DFT results

The (001) surface of CsCu4S3 (P4/mmm) was studied in DFT (r2SCAN), where its surface energy σ equals 0.3 J m-2.

The (001) surface of gallium aluminum antimonide Ga₂AlSb₃ (I4̄m2, #119) was studied in DFT (r2SCAN), where its surface energy σ equals 0.7 J m-2.